At the r²SCAN+D3(BJ) level, NbZrS2Te2 (space group Cm) shows an average of the 3 shortest interatomic distances from the Nb site of 2.484 Å.
According to PBEsol, monoclinic Nb<sub>2</sub>Zr<sub>2</sub>CN (space group P2/m) has an average of the 3 shortest interatomic distances from the Nb site of 2.176 Å.